DFT results

PET-OMAD-S (machine-learned potential) gives InAl3N3As (space group Pm, #6) (at 16 gigapascals) (remark: without LO-TO splitting) a highest-frequency Γ mode without LO–TO splitting of 796 cm⁻¹.
PBEsol+DMFT gives FeRh2In (space group P4/mmm) (-4.5% uniaxial strain along [100], other dimensions held) a computed band gap of 0.00 eV.
LDA predicts that Mg3N2 (magnesium nitride) (space group P63/mmc, #194) ((0001) plane strained biaxially by -0.75%) has an E_strained − E_unstrained of 1.490 meV atom⁻¹ and an average in-plane stress (tensile positive) of -2.373 GPa.
HSE06 predicts that RuPtO4 (space group Cmmm) (+1.2% biaxial strain in the (001) plane) (remark: doubtful: the run may have ended in a false, metastable or unconverged electronic or spin state) has an average DOS within approximately ±0.2 eV of the Fermi level of 0.213 states/eV per atom.
DD-PBE0 gives ordered AlP0.2Sb0.8 (space group I-4, #82) ((001) plane strained biaxially by -2.4%) a computed Eg (direct) of 1.744 eV.
PBEsol predicts that Si4GeSn3 (space group P2) has an average DOS within approximately ±0.2 eV of the Fermi level of 0.040 states/eV per atom.
PBEsol gives L12 Mn3Ge (space group Pm-3m) (-1% biaxial strain in the (001) plane) a lowest zone-center optical phonon frequency (negative if imaginary) of 185.9 cm⁻¹.
TPSS predicts that MgBeSnPbP2As2 (space group P1, #1) has a formation enthalpy of -0.17 eV per atom.